Computed values

Compound & Space group & Functional & Bulk modulus K [GPa] \\
\hline
Al$_{2}$ZnMg$_{6}$Ag$_{3}$Te$_{12}$ & I-42m, no. 121 & DFT (r2SCAN) & 41 \\
CuBa$_{4}$Li$_{3}$P$_{4}$ & P6$_{3}$/mmc, no. 194 & r2SCAN+rVV10 & 48 \\
MoSi$_{2}$O$_{7}$ & Cc, no. 9 & DFT (r2SCAN) & 20 \\
IrVSi & F-43m, no. 216 & DFT (r2SCAN) & 219 \\
Ti$_{4}$Li$_{2}$O$_{9}$ & P-3c1, no. 165 & DFT (r2SCAN) & 115 \\
Gd2SiO5 & P21/c & DFT (r2SCAN) & 138 \\
wolframite-type manganese molybdate & - & r2SCAN+U & 129 \\
ScBaS$_{2}$ & R-3m, no. 166 & DFT (r2SCAN) & 70 \\